Calculated properties

HSE12+SOC run on LiMgRh2Zn2 (P1) finished: density of states within about 0.4 eV of the Fermi level = 0.259 states/eV per atom
r2SCAN+D3(BJ)+SOC run on MgHfPtZn (F-43m), (110) surface, 9.1 Å film finished: work function = 4.17 eV
MS-B86bl run on MgNiSi (P4/nmm), neutral Si-on-Mg antisite, 48-atom cell finished: density of states within about 0.4 eV of the Fermi level = 0.480 states/eV per atom
DFT-PBEsol run on Rh4InSn6 (I-42m), (001) surface, 14.5 Å film finished: surface energy = 1.08 J/m2
hybrid DFT (HSE06) run on Ca3Sn2O7 (#36), N dopant on an O site (NO) (next to 2 Ca and 2 Sn), site fraction 1/14 finished: calculated widest gap near the Fermi level = 2.671 eV, calculated gap between filled and empty levels = 2.671 eV, net spin moment of the cell = 1 μB, largest spin moment on one atom = 0.584 μB
hybrid DFT (HSE06) run on Pd3Tl2Se2 (R-3m), P substituting for Se, 1 in 8 finished: substitution energy = 0.53 eV
DFT-PBEsol run on LaPtBN (#129) finished: elastic constant C33 = 362.6 GPa, elastic constant C44 = 74.78 GPa, Poisson's ratio (Hill average) = 0.296, longitudinal speed of sound in a polycrystal = 5.345 km/s, transverse speed of sound in a polycrystal = 2.876 km/s, elastic Debye temperature = 395.4 K
DFT (LDA) run on Sr2Ti2As2OF2(100) slab (#139), 6.0 Å thin film finished: work function = 2.85 eV
AM05 run on Cr8Ru (I4/mmm), neutral Cr vacancy (14-fold site), 27-atom cell finished: density of states within about 0.4 eV of the Fermi level = 0.956 states/eV per atom
DFT (r2SCAN) run on wurtzite-kesterite Cu2ZnSiS4, Bi dopant on a Si site (BiSi), site fraction 1/4 finished: net spin moment of the cell = 1 μB, largest spin moment on one atom = 0.120 μB
DFT (r2SCAN) run on AlTaNbW5 (#6) finished: mean distance from Ta to its 14 nearest neighbours = 2.952 Å, mean distance from Nb to its 14 nearest neighbours = 2.950 Å
DFT (r2SCAN) run on K2Au2ZrTe4 (#21) finished: elastic Debye temperature = 133.2 K
DFT-PBEsol run on PtAlO4 (I41md), neutral Pt vacancy, 24-atom cell, from the pure elements finished: formation energy = 7.91 eV
PBEsol+DMFT run on Sr3Nb2O7 (I4/mmm) finished: largest lasting moment of a d shell in the paramagnet = 0.187 μB, largest instantaneous moment of a d shell = 1.492 μB
DFT-PBEsol run on CaAl2Te4(100) slab (#97), 8.0 Å thin film finished: surface energy = 0.17 J/m2
DFT-PBEsol run on Zr3C2O (C2/m) finished: density of states within about 0.4 eV of the Fermi level = 0.273 states/eV per atom, shear modulus (Hill average) = 151.4 GPa, Young's modulus (Hill average) = 371.4 GPa, Poisson's ratio (Hill average) = 0.226, longitudinal speed of sound in a polycrystal = 7.839 km/s, transverse speed of sound in a polycrystal = 4.663 km/s
DFT-PBEsol run on Zn2Ti3O8 (#12), neutral vacancy on the Ti sublattice (VTi) (site 1 of 2), 26-atom simulation cell finished: net spin moment of the cell = 4 μB, largest spin moment on one atom = 0.558 μB
HSE06+D3(BJ) run on Hf4TaSe10 (#164) (remark: doubtful: it includes the strain energy of another functional's geometry) finished: formation energy = -1.38 eV/atom
DFT (LDA) run on NiAs-type ScTe finished: density of states within about 0.4 eV of the Fermi level = 0.852 states/eV per atom
DFT-PBEsol run on Ca2AgGaN(001) slab (#11), 7.4 Å thin film finished: work function = 2.49 eV
PBEsol+D3(BJ) run on MgCu2SiS2TeSe (#8) finished: volume = 20.3 Å³/atom
r2SCAN+SOC run on NbRuRhAl(110) slab (#99), 6.3 Å thin film finished: work function = 4.53 eV
hybrid DFT (HSE06) run on La2Cd2PSbO2 (P4mm), F substituting for O, 1 in 8 finished: calculated widest gap near the Fermi level = 1.115 eV, calculated gap between filled and empty levels = 0.000 eV
MS-B86bl run on Au7Zn (#225), Al dopant on a Zn site (AlZn), site fraction 1/4 (remark: doubtful: it includes the strain energy of another functional's geometry) finished: substitution energy = -0.64 eV
HSE06+D3(BJ) run on Ga8Te4SeS3 (Pm), Bi substituting for Te (site 4 of 4), 1 in 8 (remark: doubtful) finished: calculated widest gap near the Fermi level = 0.600 eV
hybrid DFT (HSE06) run on Mg2RuIn (#194), Pb dopant on an In site (PbIn), site fraction 1/8 finished: substitution energy = 0.35 eV
optB86b-vdW run on CuIn, (10-10)-oriented film, thickness ~11 Å, Au replacing the outermost In atoms finished: density of states within about 0.2 eV of the Fermi level = 0.396 states/eV per atom
DFT (r2SCAN) run on ordered BaAgAs0.5Sb0.5 (#187), Te dopant on an As site (TeAs), site fraction 1/4 finished: calculated gap between filled and empty levels = 0.000 eV
MACE-MPA-0 (machine-learned potential) run on MnCo3B2(110) slab (#42), 7.2 Å thin film finished: surface energy = 2.46 J/m2
r2SCAN+rVV10 run on NaFeP(101) slab (#129), 9.8 Å thin film finished: work function = 3.84 eV
DFT-PBEsol run on BaScAuSe3 (#63) finished: calculated widest gap near the Fermi level = 0.700 eV, calculated gap between filled and empty levels = 0.700 eV
PET-MAD-S 1.6 (machine-learned potential) run on Mg3Y2Cu (#166), Sc dopant on an Y site (ScY), site fraction 1/8 finished: substitution energy = 0.20 eV